Calculated properties

amorphous In-Ga-Zn oxide (In:Ga:Zn = 1:2:1), O atom (bonded to 1 In and 3 Zn; 3.69 Å from the defect) at an O vacancy (charge +2; the missing O was bonded to 2 In, 1 Ga and 1 Zn; nearest metals In at 2.3 Å, In at 2.5 Å, Ga at 2.5 Å, Zn at 2.5 Å and In at 3.3 Å)
functional: HSE06 on r2SCAN geometries
remark: such values missed their lab check; a learned potential made the glass
¹⁷O NMR quadrupolar coupling parameter C_Q: -2.29 MHz

bare zinc-blende ZnS(110), Si atom (in Cl3Si; bonded to 3 Cl, and to S of the surface) of reacted SiCl4 (split into Cl3Si (on S and Zn) and Cl (on Zn)), 0.82 nm⁻² coverage
functional: PBEsol ΔSCF on r2SCAN+rVV10 geometries
remark: its lab check passed, but had no case like this; other products may be lower
binding energy E<sub>b</sub> of the silicon 2p3/2 level with respect to the vacuum level of the surface without adsorbates (calibrated to one measured line): 107.87 eV

InGaZnO<sub>4</sub> in P2/m, monoclinic, v<sub>Ga</sub>-Al<sub>Ga</sub> complex, cation-ordered structure, total magnetic moment 0 μB for q = -1 and 1 μB for q = -2, metastable configuration at q = -1
functional: HISS
remark: one charge is never the lowest (negative U); a lower electronic state was found; one vibration describes it poorly; such barriers missed their lab check, and real ones can be far lower
classical electron trapping barrier from configuration-coordinate potential energy curves, defect charge -1 before capture: 0.62 eV
classical hole capture barrier at charge -2 from the configuration coordinate diagram: 0.44 eV

aluminum-doped tetragonal Hf<sub>0.75</sub>Zr<sub>0.25</sub>O<sub>2</sub> (space group P42/nmc) with Al on 6.25% of its cation sites and compensating vacancies on 1.56% of its O sites, σ = 0, single SQS configuration, Hf<sub>23</sub>Zr<sub>7</sub>Al<sub>2</sub>O<sub>63</sub>
functional: r2SCAN+rVV10
remark: the tetragonal cell is distorted, and is tetragonal only on average
effective coordination number of Al: 4.2
mean bond length at Al sites: 1.825 angstrom
effective coordination number of Hf: 6.5
mean bond length at Hf sites: 2.126 angstrom
effective coordination number of Zr: 6.6
mean bond length at Zr sites: 2.144 angstrom